Computed values

α-Al₂O₃, Zn–Zn defect pair (Zn_Al–Zn_Al), charge 0, spin 1, about Ci symmetry, nucleus: O with 3 Al at 1.85 to 1.93 Å and 1 Zn at 2.10 Å, 2.51 Å from the atom with the most spin, mean of 2 alike
functional: HSE
remark: HSE06, which gave the structure, may spread the hole too far
isotropic ¹⁷O hyperfine constant A_iso: -5.63 MHz
anisotropic ¹⁷O hyperfine coupling constant b (A∥ = a + 2b): -5.34 MHz
nuclear quadrupole coupling constant of ¹⁷O: 2.98 MHz
EFG asymmetry parameter η: 0.24
integrated spin magnetization in the atom's Voronoi volume: 0.069 electrons
s-orbital spin population in the atom's PAW sphere: 0.002 electrons

m-HfO₂, Y–Sn defect pair (Y_Hf–Sn_Hf), charge +1, spin 1, about C1 symmetry, nucleus: O with 1 Sn at 2.01 Å, 1 Hf at 2.10 Å, 1 O at 2.25 Å and 1 Y at 2.38 Å, 3.02 Å from the atom with the most spin
functional: PBEsol on HSE06 geometries
isotropic ¹⁷O hyperfine constant A_iso: -12.9 MHz
anisotropic ¹⁷O hyperfine coupling constant b (A∥ = a + 2b): -24.3 MHz
nuclear quadrupole coupling constant of ¹⁷O: 5.48 MHz
integrated spin magnetization in the atom's Voronoi volume: 0.344 electrons

monoclinic ZrO₂ (P2₁/c, monoclinic), Hg substitutional on Zr (Hg_Zr), charge -1, spin 1/2, about C1 symmetry, nucleus: O with 2 Zr at 2.08 to 2.11 Å and 1 Hg at 2.20 Å, with the most spin
functional: HSE
remark: this charge is never the stable one
isotropic ¹⁷O hyperfine constant A_iso: -50.7 MHz
anisotropic ¹⁷O hyperfine coupling constant b (A∥ = a + 2b): -62.4 MHz
nuclear quadrupole coupling constant of ¹⁷O: -8.32 MHz
EFG asymmetry parameter η: 0.33
integrated spin magnetization in the atom's Voronoi volume: 0.384 electrons
s-orbital spin population in the atom's PAW sphere: 0.009 electrons